Calculated properties

compound, case, theory, remark, momentum-transfer cross section (at 100 eV) [Å²], momentum-transfer cross section (at 300 eV) [Å²], momentum-transfer cross section (at 1000 eV) [Å²], momentum-transfer cross section (at 3000 eV) [Å²]
free pair of neutral fluorine and rhodium atoms, "lowest electronic state found, classical scattering, repulsive part of the potential, vs. center-of-mass energy", scalar-relativistic MP2, not checked against measurements, 2.76, 1.67, 0.868, 0.404